DFT results

crystal; case; functional; remark; result
hydroxylated α-Al2O3(0001), with 15.3 bridging OH per nm²; ordered monolayer of the silanetriol C4H12O3Si (O-H* + R-Si(OH)3 → O-Si(OH)2R* + H2O, R = butyl), 5.11 molecules per nm², 1 per cell; optB88-vdW on rev-vdW-DF2 geometries; "not checked against measurements; the silanes aren't cross-linked"; reaction energy per molecule (from the uncoated surface and the gas, negative if favourable) -0.48 eV
adsorbate-free monoclinic HfO₂(1̄11) surface; ordered monolayer of the phosphonic acid C11H25O4P (R-PO(OH)2 → RPO3H* + H*, R = 11-hydroxyundecyl, H* on a surface anion), 2.29 × 10¹⁴ molecules/cm², 1 per cell; optB88-vdW on rev-vdW-DF2 geometries; "not checked against measurements; protons moved, so the layer isn't quite the equation's product"; reaction energy per molecule (from the uncoated surface and the gas, negative if favourable) -4.86 eV
clean Cu(111); ordered monolayer of the thiol C8H18S (R-SH → RS* + ½ H2, R = octyl), 5.21 × 10¹⁴ molecules/cm², 2 per cell; BEEF-vdW on rev-vdW-DF2 geometries; "not checked against measurements; without the metal adatoms that real thiolates bind"; reaction energy per molecule (from the uncoated surface and the gas, negative if favourable) -1.11 eV
bare TiN(100); ordered monolayer of the phosphonic acid C8H19O3P (R-PO(OH)2 → RPO3* + H2, R = octyl), 3.74 molecules per nm², 1 per cell; rev-vdW-DF2; not checked against measurements; "reaction energy per molecule (from the uncoated surface and the gas, negative if favourable) -3.26 eV; reaction energy per area (from the uncoated surface and the gas, negative if favourable) -12.2 eV/nm²; work function of the uncoated surface 3.20 eV"
clean Ag(111); ordered monolayer of the thiol C4H10S (R-SH → RS* + ½ H2, R = butyl), 5.56 × 10¹⁴ molecules/cm², 2 per cell; optB88-vdW on rev-vdW-DF2 geometries; "not checked against measurements; without the metal adatoms that real thiolates bind"; reaction energy per molecule (from the uncoated surface and the gas, negative if favourable) -1.06 eV
α-quartz SiO2(0001) with 9.7 geminal silanols per nm²; ordered monolayer of the silanetriol C6H8O3Si (O-H* + R-Si(OH)3 → O-Si(OH)2R* + H2O, R = phenyl), 4.87 molecules per nm², 2 per cell; optB88-vdW on rev-vdW-DF2 geometries; "not checked against measurements; the silanes aren't cross-linked; includes a rearrangement of the surface"; reaction energy per molecule (from the uncoated surface and the gas, negative if favourable) -1.01 eV
adsorbate-free monoclinic WO₃(001) surface; ordered monolayer of the alcohol C12H26O (R-OH → RO* + H*, R = dodecyl, H* on a surface anion), 3.69 × 10¹⁴ molecules/cm², 2 per cell; rev-vdW-DF2; "not checked against measurements; protons moved, so the layer isn't quite the equation's product"; "reaction energy per molecule (from the uncoated surface and the gas, negative if favourable) -2.17 eV; reaction energy per area (from the uncoated surface and the gas, negative if favourable) -8.0 eV/nm²"
clean Rh(111); ordered monolayer of the thiol C12H26S (R-SH → RS* + ½ H2, R = dodecyl), 4.02 × 10¹⁴ molecules/cm², 1 per cell; optB88-vdW on rev-vdW-DF2 geometries; not checked against measurements; reaction energy per molecule (from the uncoated surface and the gas, negative if favourable) -3.31 eV